## aqueous Ga(OH)2(H2O)-SbH2 + HCl reaction (Ga–Sb cleavage, GaSb cluster model), microsolvated by 3 additional H2O, c(preassociated etchant) = 1 mol/L, entering ligand first adds to the metal center
PBE0-D3(BJ)/SMD//B3LYP-D4 results
remark: this method missed its lab check; the metal has fewer neighbors than in many solids, so may react far more easily than its film; the metal may hold too few waters; ωB97M-V's barriers on metals are below measured ones
overall free-energy barrier ΔG‡ (25 °C, largest climb from the reactants or any earlier minimum): 92.9 kJ/mol
log10 of the pseudo-first-order Eyring rate constant per bond in s⁻¹ at 25 °C and 1 mol/L preassociated etchant: -3.5

## the aqueous cleavage of the Si-O bond of Si(OSiH3)2(SiH3)-OSiH3 (a cluster model of silicon's native oxide) by HF, 3 further explicit waters, etchant at 1 mol/L, associative path
LC-ωPBE-D3(BJ)/SMD//B3LYP-D4 results
remark: this method missed its lab check
overall free-energy barrier ΔG‡ (25 °C, largest climb from the reactants or any earlier minimum): 60.6 kJ/mol
log10 of the pseudo-first-order Eyring rate constant per bond in s⁻¹ at 25 °C and 1 mol/L etchant: 2.2

## reaction of the OH⁻ anion with Ga(OH)2(H2O)–AsH2 (model compound for GaAs) that cleaves the Ga–As linkage in water, 1 further explicit water, etchant at 1 mol/L, an alternative to the lowest path found, hydrolysis
ωB97M-V/SMD//B3LYP-D4 results
remark: this method missed its lab check; the metal has fewer neighbors than in many solids, so may react far more easily than its film; the metal may hold too few waters; with so few waters the separated reactants lie too high, so the etchant seems too reactive; ωB97M-V's barriers on metals are below measured ones
overall free-energy barrier ΔG‡ (25 °C, largest climb from the reactants or any earlier minimum): 122.2 kJ/mol

## breaking of the germanium-germanium bond in GeH(GeH3)(OH)-GeH3 (a molecular model of germanium) by the OH⁻ ion in water, microsolvated by 3 extra waters, 1 mol/L etchant, associative route
ωB97M-V/C-PCM//B3LYP-D4 results
remark: this method missed its lab check; ωB97M-V's barriers for Ge and SiGe are far above those from measured etch rates
overall free-energy barrier ΔG‡ (25 °C, largest climb from the reactants or any earlier minimum): 70.1 kJ/mol
log10 of the pseudo-first-order Eyring rate constant per bond in s⁻¹ at 25 °C and 1 mol/L etchant: 0.5

## aqueous cleavage of the Si-O bond of Si(OH)3-OB(OH)3⁻ (a cluster model of borosilicate glass) by water, 3 additional explicit water molecules, pure water, associative mechanism
ωB97M-V/C-PCM//B3LYP-D4 results
remark: this method missed its lab check
overall free-energy barrier ΔG‡ (25 °C, largest climb from the reactants or any earlier minimum): 118.1 kJ/mol
log10 of the reaction rate per bond in 1/s from the Eyring equation for pure water at 25 °C: -7.9

## aqueous cleavage of the Si-O bond of Si(OH)-O at a corner of the prism Si6O9, on the edge between its two triangles, whose other corners bear H (a cluster model of SiO2) by acid hydrolysis with H3O⁺, 3 additional explicit waters, etchant concentration 1 mol/L, associative mechanism, alternative to the lowest-energy path located
LC-ωPBE-D3(BJ)/SMD//B3LYP-D4 results
remark: this method missed its lab check; probably too high, as the hydronium must stay beside the bond
overall free-energy barrier ΔG‡ (25 °C, largest climb from the reactants or any earlier minimum): 104.4 kJ/mol

## aqueous-phase OH⁻-induced scission of the silicon–nitrogen bond in SiH(NH2)2-NHSiH3 (a cluster representing hydrogen-rich nitride or polysilazane), 3 additional explicit waters, etchant concentration 1 mol/L, associative mechanism, alternative to the lowest-energy path located
DLPNO-CCSD(T)/CBS//B3LYP-D4 plus ωB97M-V/SMD solvation results
remark: this method missed its lab check; ωB97M-V's Si-N barriers are far below those from measured etch rates
overall free-energy barrier ΔG‡ (25 °C, largest climb from the reactants or any earlier minimum): 59.5 kJ/mol

## cleavage of the Si-O bond in the HSQ model cluster SiH2(OH)-OSiH3 by aqueous F⁻, microsolvated by 3 extra waters, 1 mol/L etchant, associative route
ωB97M-V/C-PCM//B3LYP-D4 results
remark: this method missed its lab check; rough, as its top isn't a saddle
overall free-energy barrier ΔG‡ (25 °C, largest climb from the reactants or any earlier minimum): 56.8 kJ/mol
log10 of the pseudo-first-order Eyring rate constant per bond in s⁻¹ at 25 °C and 1 mol/L etchant: 2.8

## aqueous Si-Si bond oxidation by H2O2 with added HF in the SiH(SiH3)2-SiH3 cluster used to model silicon, stepwise oxidation by 1 molar preassociated etchant with 3 added explicit waters
ωB97M-V/SMD//B3LYP-D4 results
remark: this method missed its lab check
overall free-energy barrier ΔG‡ (25 °C, largest climb from the reactants or any earlier minimum): 124.2 kJ/mol
log10 of the pseudo-first-order Eyring rate constant per bond in s⁻¹ at 25 °C and 1 mol/L preassociated etchant: -9.0

## hydrolytic cleavage of the silicon–nitrogen bond of the SiBN model compound Si(NH2)3-NHBH2 by H3O⁺ in aqueous acid, 3 additional explicit waters, etchant concentration 1 mol/L, associative mechanism, alternative to the lowest-energy path located
ωB97M-V/SMD//B3LYP-D4 results
remark: this method missed its lab check; ωB97M-V's Si-N barriers are far below those from measured etch rates
overall free-energy barrier ΔG‡ (25 °C, largest climb from the reactants or any earlier minimum): 130.5 kJ/mol

## the aqueous cleavage of the Si-Br bond of SiH3-Br by water, 3 further explicit waters, in pure water, associative path
ωB97M-V/SMD//B3LYP-D4 results
remark: this method missed its lab check; rough, as its top isn't a saddle
overall free-energy barrier ΔG‡ (25 °C, largest climb from the reactants or any earlier minimum): 21.3 kJ/mol
log10 of the reaction rate per bond in 1/s from the Eyring equation for pure water at 25 °C: 9.1

## aqueous TiF3-OTi(OH)3 + HF reaction (Ti–O cleavage, TiO2 cluster model), explicit solvation by 3 further H2O, 1 mol dm⁻³ etchant, mechanism in which the metal first coordinates the new ligand
LC-ωPBE-D3(BJ)/SMD//B3LYP-D4 results
remark: this method missed its lab check; rough, as its top isn't a saddle; the metal has fewer neighbors than in many solids, so may react far more easily than its film; the metal may hold too few waters; ωB97M-V's barriers on metals are below measured ones; forms with a further bridge, which can be much lower, were left out
overall free-energy barrier ΔG‡ (25 °C, largest climb from the reactants or any earlier minimum): 40.7 kJ/mol
log10 of the pseudo-first-order Eyring rate constant per bond in s⁻¹ at 25 °C and 1 mol/L etchant: 5.7

## splitting of the Ge–H bond in GeH(GeH3)2–H (a cluster mimicking Ge) by molecular water under aqueous conditions, direct mechanism in pure water, no adduct, 3 extra explicit H2O
PBE0-D3(BJ)/SMD//B3LYP-D4 results
remark: this method missed its lab check; ωB97M-V's barriers for Ge and SiGe are far above those from measured etch rates
overall free-energy barrier ΔG‡ (25 °C, largest climb from the reactants or any earlier minimum): 177.6 kJ/mol
log10 of the reaction rate per bond in 1/s from the Eyring equation for pure water at 25 °C: -18.3

## HF-mediated Si–N bond breaking with H3O⁺ participation in the Si(NH2)F2-N(SiH3)2 cluster model of SiN_x in aqueous media, 1 M pre-complexed etchant, +3 explicit H2O, associative route, alternative to the lowest route found
ωB97M-V/SMD//B3LYP-D4 results
remark: this method missed its lab check; ωB97M-V's Si-N barriers are far below those from measured etch rates
overall free-energy barrier ΔG‡ (25 °C, largest climb from the reactants or any earlier minimum): 33.9 kJ/mol

## aqueous cleavage of the Si-O bond of SiH(OSiH3)2-OSiH3 (a cluster model of hydrogen silsesquioxane) by water (helped by H3PO4), microsolvated by 3 extra waters, 1 mol/L etchant, associative route
LC-ωPBE-D3(BJ)/SMD//B3LYP-D4 results
remark: this method missed its lab check
overall free-energy barrier ΔG‡ (25 °C, largest climb from the reactants or any earlier minimum): 74.3 kJ/mol
log10 of the pseudo-first-order Eyring rate constant per bond in s⁻¹ at 25 °C and 1 mol/L etchant: -0.2

## the aqueous cleavage of the Al-O bond of [C2H8AlO8]⁺ (SMILES O=C1[O][Al+:1](<-[OH2])(<-[OH2])(<-[OH2])(<-[OH2:2])[O]C1=O, between its mapped atoms) by water, 3 further explicit waters, in pure water, water exchange
ωB97M-V/C-PCM//B3LYP-D4 results
remark: this method missed its lab check; ωB97M-V's barriers on metals are below measured ones
overall free-energy barrier ΔG‡ (25 °C, largest climb from the reactants or any earlier minimum): 36.9 kJ/mol
log10 of the reaction rate per bond in 1/s from the Eyring equation for pure water at 25 °C: 6.3

## the aqueous cleavage of the Si-H bond of Si(SiH3)2F-H (a cluster model of silicon) by OH⁻, 3 further explicit waters, etchant at 1 mol/L, associative path
LC-ωPBE-D3(BJ)/SMD//B3LYP-D4 results
remark: this method missed its lab check
overall free-energy barrier ΔG‡ (25 °C, largest climb from the reactants or any earlier minimum): 51.5 kJ/mol
log10 of the pseudo-first-order Eyring rate constant per bond in s⁻¹ at 25 °C and 1 mol/L etchant: 3.8

## wet chemical oxidation of the Si-Si bond in silicon (cluster model Si(SiH3)F2-SiH3) by aqueous HO2⁻, stepwise oxidative pathway, 1 M etchant, 3 added explicit waters
ωB97M-V/SMD//B3LYP-D4 results
remark: this method missed its lab check
overall free-energy barrier ΔG‡ (25 °C, largest climb from the reactants or any earlier minimum): 30.0 kJ/mol
log10 of the pseudo-first-order Eyring rate constant per bond in s⁻¹ at 25 °C and 1 mol/L etchant: 7.5

## Si–O bond cleavage in Si(OH)2F-OSiH3 (SiO2 cluster model) by OH⁻ and N(CH3)4⁺ in aqueous solution, 1 M pre-complexed etchant, +3 explicit H2O, associative route, alternative to the lowest route found
PBE0-D3(BJ)/SMD//B3LYP-D4 results
remark: this method missed its lab check
overall free-energy barrier ΔG‡ (25 °C, largest climb from the reactants or any earlier minimum): 62.8 kJ/mol

## the aqueous cleavage of the Si-O bond of Si(OH)F2-OSiH3 (a cluster model of SiO2) by HF with H3O⁺, 3 further explicit waters, etchant at 1 mol/L, its parts already together, associative path
ωB97M-V/C-PCM//B3LYP-D4 results
remark: this method missed its lab check
overall free-energy barrier ΔG‡ (25 °C, largest climb from the reactants or any earlier minimum): 58.2 kJ/mol
log10 of the pseudo-first-order Eyring rate constant per bond in s⁻¹ at 25 °C and 1 mol/L preassociated etchant: 2.6

## the aqueous cleavage of the Si-N bond of Si(OH)3-NHSiH3 (a cluster model of silicon nitride) by HF with acetic acid, 3 further explicit waters, etchant at 1 mol/L, its parts already together, associative path
r2SCAN-D4/SMD//B3LYP-D4 results
remark: this method missed its lab check; ωB97M-V's Si-N barriers are far below those from measured etch rates
overall free-energy barrier ΔG‡ (25 °C, largest climb from the reactants or any earlier minimum): 30.0 kJ/mol
log10 of the pseudo-first-order Eyring rate constant per bond in s⁻¹ at 25 °C and 1 mol/L preassociated etchant: 7.5

## attack of HF2⁻ on Si(OH)3-OHf(OH)3 (a cluster representing hafnium silicate) that breaks the Si–O bond in water, microsolvated by 3 extra waters, 1 mol/L etchant, associative route
LC-ωPBE-D3(BJ)/SMD//B3LYP-D4 results
remark: this method missed its lab check; the metal has fewer neighbors than in many solids, so may react far more easily than its film; the metal may hold too few waters; forms with a further bridge, which can be much lower, were left out
overall free-energy barrier ΔG‡ (25 °C, largest climb from the reactants or any earlier minimum): 56.8 kJ/mol
log10 of the pseudo-first-order Eyring rate constant per bond in s⁻¹ at 25 °C and 1 mol/L etchant: 2.8

## aqueous cleavage of the Hf-O bond of Hf(OH)3-OTi(OH)3 (a cluster model of doped or mixed HfO2) by HCl, microsolvated by 3 additional H2O, c(preassociated etchant) = 1 mol/L, entering ligand first adds to the metal center
PBE0-D3(BJ)/SMD//B3LYP-D4 results
remark: this method missed its lab check; the metal has fewer neighbors than in many solids, so may react far more easily than its film; the metal may hold too few waters; ωB97M-V's barriers on metals are below measured ones; forms with a further bridge, which can be much lower, were left out
overall free-energy barrier ΔG‡ (25 °C, largest climb from the reactants or any earlier minimum): 72.6 kJ/mol
log10 of the pseudo-first-order Eyring rate constant per bond in s⁻¹ at 25 °C and 1 mol/L preassociated etchant: 0.1

## aqueous cleavage of the P-O bond of [PH(O)2-OCH2CH3]⁻ by acid hydrolysis with H3O⁺, explicit solvation by 3 extra waters, 1 molar etchant, direct channel, not via an adduct
r2SCAN-D4/SMD//B3LYP-D4 results
remark: this method missed its lab check
overall free-energy barrier ΔG‡ (25 °C, largest climb from the reactants or any earlier minimum): 108.0 kJ/mol
log10 of the pseudo-first-order Eyring rate constant per bond in s⁻¹ at 25 °C and 1 mol/L etchant: -6.1

## hydrolytic cleavage of the germanium–oxygen bond of the GeO2 model compound GeCl2(OH)-OGeH3 by H3O⁺ in aqueous acid, microsolvated by 3 extra waters, 1 mol/L etchant, associative route
PBE0-D3(BJ)/SMD//B3LYP-D4 results
remark: this method missed its lab check
overall free-energy barrier ΔG‡ (25 °C, largest climb from the reactants or any earlier minimum): 58.3 kJ/mol
log10 of the pseudo-first-order Eyring rate constant per bond in s⁻¹ at 25 °C and 1 mol/L etchant: 2.6

## Si–Ge oxidation reaction between HO2⁻ and the SiH(OH)2–GeH3 molecular cluster model of SiGe in aqueous solution, stepwise oxidative pathway, 1 M etchant, 3 added explicit waters
r2SCAN-D4/SMD//B3LYP-D4 results
remark: this method missed its lab check; ωB97M-V's barriers for Ge and SiGe are far above those from measured etch rates
overall free-energy barrier ΔG‡ (25 °C, largest climb from the reactants or any earlier minimum): 32.1 kJ/mol
log10 of the pseudo-first-order Eyring rate constant per bond in s⁻¹ at 25 °C and 1 mol/L etchant: 7.2

## aqueous Si(OH)3-NHSi(CH3)3 + H3PO4 reaction (Si–N cleavage, SiCN cluster model), microsolvated by 3 extra waters, 1 mol/L etchant, associative route
ωB97M-V/SMD//B3LYP-D4 results
remark: this method missed its lab check; ωB97M-V's Si-N barriers are far below those from measured etch rates
overall free-energy barrier ΔG‡ (25 °C, largest climb from the reactants or any earlier minimum): 21.8 kJ/mol
log10 of the pseudo-first-order Eyring rate constant per bond in s⁻¹ at 25 °C and 1 mol/L etchant: 9.0
base-10 logarithm of the second-order rate constant per bond in L/(mol·s) from the Eyring equation at 25 °C and infinite dilution: 9.7

## aqueous cleavage of the Si-Si bond of SiH2-SiH2 in the ring SiH2(SiH2)5 (a cluster model of amorphous silicon) by water, 3 additional explicit water molecules, pure water, direct pathway without an adduct, not the lowest path found
ωB97M-V/C-PCM//B3LYP-D4 results
remark: this method missed its lab check; rough, as a constrained structure stands in for a saddle
overall free-energy barrier ΔG‡ (25 °C, largest climb from the reactants or any earlier minimum): 144.4 kJ/mol

## the aqueous cleavage of the Si-N bond of Si(NHSiH3)2(OH)-NHSiH3 (a cluster model of silicon nitride) by water, 3 further explicit waters, in pure water, an alternative to the lowest path found, associative path
r2SCAN-D4/SMD//B3LYP-D4 results
remark: this method missed its lab check; ωB97M-V's Si-N barriers are far below those from measured etch rates
overall free-energy barrier ΔG‡ (25 °C, largest climb from the reactants or any earlier minimum): 93.0 kJ/mol

## the aqueous cleavage of the Si-O bond of Si(CH3)2(OH)-OSiH3 (a cluster model of a low-k organosilicate) by F⁻, 3 further explicit waters, etchant at 1 mol/L, associative path
DLPNO-CCSD(T)/CBS//B3LYP-D4 plus ωB97M-V/SMD solvation results
remark: this method missed its lab check
overall free-energy barrier ΔG‡ (25 °C, largest climb from the reactants or any earlier minimum): 81.6 kJ/mol
log10 of the pseudo-first-order Eyring rate constant per bond in s⁻¹ at 25 °C and 1 mol/L etchant: -1.5

## oxidation of the Ge–H bond in the SiGe cluster model Ge(SiH3)2F–H by H2O2 in aqueous solution, with 3 extra explicit solvent waters and 1 molar etchant, an alternative (concerted oxidation) to the lowest-lying pathway found
r2SCAN-D4/SMD//B3LYP-D4 results
remark: this method missed its lab check; ωB97M-V's barriers for Ge and SiGe are far above those from measured etch rates
overall free-energy barrier ΔG‡ (25 °C, largest climb from the reactants or any earlier minimum): 85.4 kJ/mol

## Si-N cleavage reaction in silicon nitride wet etching by aqueous OH⁻ (model cluster Si(NH2)F2-NH2), microsolvated by 3 extra waters, 1 mol/L etchant, associative route
r2SCAN-D4/SMD//B3LYP-D4 results
remark: this method missed its lab check; ωB97M-V's Si-N barriers are far below those from measured etch rates
overall free-energy barrier ΔG‡ (25 °C, largest climb from the reactants or any earlier minimum): 39.6 kJ/mol
log10 of the pseudo-first-order Eyring rate constant per bond in s⁻¹ at 25 °C and 1 mol/L etchant: 5.9